Calculated properties

Within PET-OMat-S (machine-learned potential), trigonal MnVAsSb in No. 156 is found to have a lowest optical phonon at the zone centre (negative if imaginary) of 145.9 cm⁻¹.